## an isolated pair of neutral Kr and Re atoms, lowest electronic state found, relative to the separate atoms
scalar-relativistic Hartree-Fock results
remark: not checked against measurements
interaction energy at a separation of 0.35 Å: 9194.4 eV
interaction energy at a separation of 0.4 Å: 6308.7 eV
interaction energy at a separation of 0.45 Å: 4455.8 eV
interaction energy at a separation of 0.5 Å: 3184.5 eV
interaction energy at a separation of 0.6 Å: 1669.4 eV
interaction energy at a separation of 0.7 Å: 946.3 eV

## Y + Pt system (two neutral atoms in free space), state: lowest found, energy reference: free atoms
scalar-relativistic Hartree-Fock results
remark: not checked against measurements; lacks spin-orbit coupling, which matters here
interaction energy at a separation of 1.8 Å: 3.462 eV
interaction energy at a separation of 2 Å: -0.206 eV

## Pd + Sb system (two neutral atoms in free space), state: lowest found, energy reference: free atoms
scalar-relativistic CCSD(T) results
remark: not checked against measurements
interaction energy at a separation of 1.5 Å: 27.42 eV
interaction energy at a separation of 1.6 Å: 16.60 eV
interaction energy at a separation of 1.8 Å: 4.922 eV
interaction energy at a separation of 2 Å: 0.267 eV
interaction energy at a separation of 2.2 Å: -1.208 eV
interaction energy at a separation of 2.4 Å: -1.647 eV

## Si + Cu system (two neutral atoms in free space), state: lowest found, energy reference: free atoms
scalar-relativistic LDA results
remark: not checked against measurements
interaction energy at a separation of 1.1 Å: 31.96 eV
interaction energy at a separation of 1.2 Å: 19.53 eV
interaction energy at a separation of 1.3 Å: 11.64 eV
interaction energy at a separation of 1.4 Å: 6.260 eV
interaction energy at a separation of 1.5 Å: 2.628 eV
interaction energy at a separation of 1.6 Å: 0.219 eV

## Si + Cd system (two neutral atoms in free space), state: lowest found, energy reference: free atoms
scalar-relativistic ωB97M-V results
remark: not checked against measurements
interaction energy at a separation of 1.1 Å: 68.25 eV
interaction energy at a separation of 1.2 Å: 44.35 eV
interaction energy at a separation of 1.3 Å: 29.36 eV
interaction energy at a separation of 1.4 Å: 19.63 eV
interaction energy at a separation of 1.5 Å: 13.12 eV
interaction energy at a separation of 1.6 Å: 8.663 eV

## an isolated pair of neutral Ti and Ru atoms, lowest electronic state found, relative to the separate atoms
scalar-relativistic LDA results
remark: not checked against measurements
interaction energy at a separation of 0.6 Å: 922.9 eV
interaction energy at a separation of 0.7 Å: 518.1 eV
interaction energy at a separation of 0.8 Å: 287.8 eV
interaction energy at a separation of 0.9 Å: 162.6 eV
interaction energy at a separation of 1 Å: 92.28 eV
interaction energy at a separation of 1.1 Å: 50.93 eV

## Mn + Tl system (two neutral atoms in free space), state: lowest found, energy reference: free atoms
scalar-relativistic MP2 results
remark: not checked against measurements; lacks spin-orbit coupling, which matters here
interaction energy at a separation of 1.6 Å: 17.55 eV
interaction energy at a separation of 1.8 Å: 8.104 eV
interaction energy at a separation of 2 Å: 3.733 eV
interaction energy at a separation of 2.2 Å: 1.621 eV
interaction energy at a separation of 2.4 Å: 0.561 eV
interaction energy at a separation of 2.6 Å: 0.075 eV

## O + Rb system (two neutral atoms in free space), state: lowest found, energy reference: free atoms
scalar-relativistic PBE0 results
remark: not checked against measurements
interaction energy at a separation of 0.15 Å: 9843.6 eV
interaction energy at a separation of 0.2 Å: 5726.0 eV
interaction energy at a separation of 0.25 Å: 3688.4 eV
interaction energy at a separation of 0.3 Å: 2440.7 eV
interaction energy at a separation of 0.35 Å: 1664.4 eV
interaction energy at a separation of 0.4 Å: 1170.7 eV

## Cs + Hf system (two neutral atoms in free space), state: lowest found, energy reference: free atoms
scalar-relativistic PBE0 results
remark: not checked against measurements
interaction energy at a separation of 0.9 Å: 480.7 eV
interaction energy at a separation of 1 Å: 311.0 eV
interaction energy at a separation of 1.1 Å: 205.4 eV

## isolated neutral Xe–Xe atom pair, state: lowest found, energy reference: free atoms
scalar-relativistic PBE0 results
remark: the same calculation in r2SCAN missed its lab check on noble gases' repulsion below 80 eV
interaction energy at a separation of 0.35 Å: 10353.9 eV
interaction energy at a separation of 0.4 Å: 7228.6 eV
interaction energy at a separation of 0.45 Å: 5186.4 eV
interaction energy at a separation of 0.5 Å: 3814.3 eV
interaction energy at a separation of 0.6 Å: 2115.2 eV
interaction energy at a separation of 0.7 Å: 1283.4 eV

## an isolated pair of neutral Ti and Pb atoms, lowest electronic state found, relative to the separate atoms
scalar-relativistic LDA results
remark: not checked against measurements
interaction energy at a separation of 0.3 Å: 10079.9 eV
interaction energy at a separation of 0.35 Å: 6745.2 eV
interaction energy at a separation of 0.4 Å: 4621.9 eV
interaction energy at a separation of 0.45 Å: 3267.4 eV
interaction energy at a separation of 0.5 Å: 2379.9 eV
interaction energy at a separation of 0.6 Å: 1327.7 eV

## Mn + Zn system (two neutral atoms in free space), state: lowest found, energy reference: free atoms
scalar-relativistic LDA results
remark: not checked against measurements
interaction energy at a separation of 0.25 Å: 8013.6 eV
interaction energy at a separation of 0.3 Å: 5185.1 eV
interaction energy at a separation of 0.35 Å: 3546.1 eV
interaction energy at a separation of 0.4 Å: 2485.8 eV
interaction energy at a separation of 0.45 Å: 1708.1 eV
interaction energy at a separation of 0.5 Å: 1197.3 eV

## Ne + As system (two neutral atoms in free space), state: lowest found, energy reference: free atoms
scalar-relativistic CCSD(T) results
remark: not checked against measurements
interaction energy at a separation of 1 Å: 51.55 eV
interaction energy at a separation of 1.1 Å: 32.10 eV
interaction energy at a separation of 1.2 Å: 20.62 eV
interaction energy at a separation of 1.3 Å: 13.72 eV
interaction energy at a separation of 1.4 Å: 9.481 eV
interaction energy at a separation of 1.5 Å: 6.818 eV

## an isolated pair of neutral P and Ta atoms, lowest electronic state found, relative to the separate atoms
scalar-relativistic Hartree-Fock results
remark: not checked against measurements
interaction energy at a separation of 0.6 Å: 839.8 eV
interaction energy at a separation of 0.7 Å: 496.1 eV
interaction energy at a separation of 0.8 Å: 310.1 eV

## Zn + Lu system (two neutral atoms in free space), state: lowest found, energy reference: free atoms
scalar-relativistic LDA results
remark: not checked against measurements
interaction energy at a separation of 0.8 Å: 416.3 eV
interaction energy at a separation of 0.9 Å: 247.4 eV
interaction energy at a separation of 1 Å: 152.5 eV
interaction energy at a separation of 1.1 Å: 95.87 eV
interaction energy at a separation of 1.2 Å: 60.89 eV
interaction energy at a separation of 1.3 Å: 39.16 eV

## Li + V system (two neutral atoms in free space), state: lowest found, energy reference: free atoms
scalar-relativistic ωB97M-V results
remark: not checked against measurements
interaction energy at a separation of 0.7 Å: 69.01 eV
interaction energy at a separation of 0.8 Å: 43.13 eV
interaction energy at a separation of 0.9 Å: 26.84 eV
interaction energy at a separation of 1 Å: 16.87 eV
interaction energy at a separation of 1.1 Å: 10.94 eV
interaction energy at a separation of 1.2 Å: 7.461 eV